Compound & Space group & Functional & Remark & Result \\
\hline
InAl3Sb4 & P-43m & GW (G0W0 from r²SCAN) & - & calculated min. direct gap 1.69 eV; QP weight at the VBM 0.78; quasiparticle renormalization factor Z at the CBM 0.79; calculated band gap including spin-orbit coupling 1.46 eV; calculated E$_{g}$^dir (with SOC) 1.48 eV \\
triclinic C$_{15}$H$_{12}$N$_{6}$O$_{3}$Zn & P-1, triclinic & HSE06 hybrid DFT & - & calculated min. direct gap 3.80 eV; calculated band gap including spin-orbit coupling 3.76 eV \\
orthorhombic CrVO$_{4}$ & Imma, orthorhombic & HSE06 hybrid DFT & - & calculated min. direct gap 2.45 eV \\
monoclinic UCa$_{2}$Li$_{3}$Se$_{6}$ & #12 & HSE06 hybrid DFT & - & calculated min. direct gap 2.37 eV \\
tetragonal KLi$_{2}$AgBr$_{4}$ & I-42m, tetragonal & HSE06 hybrid DFT & - & calculated min. direct gap 4.45 eV; calculated band gap including spin-orbit coupling 4.38 eV \\
trigonal Na$_{3}$BrCl$_{2}$ & P-3m1, trigonal & HSE06 hybrid DFT & - & calculated min. direct gap 5.53 eV; calculated band gap including spin-orbit coupling 5.35 eV; calculated E$_{g}$^dir (with SOC) 5.35 eV \\
triclinic CsRbCo$_{2}$Cl$_{8}$ & P-1, triclinic & HSE06 hybrid DFT & - & calculated min. direct gap 2.58 eV \\
triclinic CsRbFe$_{2}$Br$_{8}$ & P-1, triclinic & HSE06 hybrid DFT & - & calculated min. direct gap 3.08 eV \\
tetragonal FeRuO$_{4}$ & I4$_{1}$md, tetragonal & r²SCAN+U & - & calculated min. direct gap 0.33 eV \\
tetragonal K$_{2}$BeSnS$_{4}$ & I-4, tetragonal & HSE06 hybrid DFT & - & calculated min. direct gap 3.45 eV; calculated band gap including spin-orbit coupling 3.45 eV; calculated E$_{g}$^dir (with SOC) 3.45 eV \\
TlPmCdCl6 & P-31c & HSE06 hybrid DFT & 4f levels left out & calculated min. direct gap 4.57 eV; calculated band gap including spin-orbit coupling 4.54 eV; calculated E$_{g}$^dir (with SOC) 4.54 eV \\
cubic GdTlCs$_{2}$F$_{6}$ & #225 & HSE06 hybrid DFT & - & calculated min. direct gap 6.10 eV; calculated band gap including spin-orbit coupling 5.76 eV \\